DFT results

Task: estimate the r2SCAN+SOC result for triclinic C15H14N4O4 (P-1, triclinic).
Answer: spin-splitting energy ΔE (VB) 0.00 meV, α (VB spin splitting) 0.00 eV Å, conduction-electron spin splitting 0.00 meV and conduction-band spin-splitting coefficient α 0.00 eV Å

Task: estimate the r2SCAN result for hexagonal Y2ZnIn3 (P6_3/mmc, hexagonal).
Answer: Bader volume averaged over Y sites 18.0 Å^3, Bader volume averaged over Zn sites 20.7 Å^3 and Bader volume averaged over In sites 29.1 Å^3

Task: estimate the r2SCAN+rVV10 result for orthorhombic UTeBr (Pmmn, orthorhombic).
Answer: intralayer electron effective mass 1.2 m_0, me* (DOS) 2.7 m_0, Nc at room temperature 1.1e+20 cm^-3, energy separation to the next conduction band of the same spin 0.00 eV, hole effective mass 5.1 m_0 and hole eff. mass (in-plane) 3.4 m_0

Task: estimate the r2SCAN result for orthorhombic Ba2TmCu4O8 (Cmmm, orthorhombic).
Answer: number of electrons in occupied 2p states per O atom 5.1 and DOS-weighted average of E − EF over occupied O 2p states -3.23 eV

Q: What does r2SCAN+rVV10 give for alpha-PbO2-type CaCl2?
A: The pressure coefficient of the band gap dE_g/dP is -10.8 meV/GPa, the theoretical slope of Eg versus the natural logarithm of volume is 0.36 eV, the theoretical direct-gap volume deformation potential aV is 0.16 eV and the bulk modulus under hydrostatic loading is 33.7 GPa.

Q: What does r2SCAN+rVV10 shifted to the HSE06 gap give for monoclinic C2H10N2O8P2Zn2 (C2/c, monoclinic)?
A: The static refractive index n(0) is 1.60, the optical permittivity ε_opt is 2.56, the index of refraction n for 589 nm light is 1.61, the optical birefringence (λ → ∞) is 0.012, the birefringence (λ = 589 nm) is 0.013 and the Vd is 76.

Q: What does r2SCAN shifted to the HSE06 gap+SOC give for cubic RbCaIrH6 (F-43m, cubic)?
A: The static refractive index n(0) is 1.90, the optical permittivity ε_opt is 3.60, the index of refraction n for 589 nm light is 1.94, the Vd is 29, the direct absorption edge (α = 1 μm⁻¹) is 4.60 eV and the theoretical optical absorption onset relative to Eg is 0.49 eV.

Q: What does r2SCAN give for orthorhombic ordered Ta1.5Nb1.5W (Pmmm, orthorhombic)?
A: The G is 52.8 GPa, the Young's modulus is 146 GPa, the Poisson ratio is 0.39, the density is 14.2 g/cm3, the bulk modulus under hydrostatic loading is 217 GPa and the Ranganathan–Ostoja-Starzewski anisotropy index is 0.33.